{"compound": "MgGa2S2Se2", "space_group": "No. 1", "method": "r2SCAN", "mean electron effective mass [electron masses]": 0.25}
{"compound": "Sc4SSeTe4", "space_group": "No. 8", "method": "rVV10", "remark": "doubtful", "mean electron effective mass [electron masses]": 0.62}